Calculations on Y5SiTe4 (I4/m) with r²SCAN+rVV10 yield a net magnetic moment of 0.0 μB/atom.
Calculations on Sr4Ru4O11 (Pm) with DFT (r2SCAN) yield a net magnetic moment of 0.4 μB/atom.
With HSEsol, we obtain for BaCd24Mg7Te32 (Fmm2, no. 42) a net magnetic moment of 0.0 μB/atom.
Calculations on eta-carbide CMn3W3 with DFT (r2SCAN) yield a net magnetic moment of 0.4 μB/atom.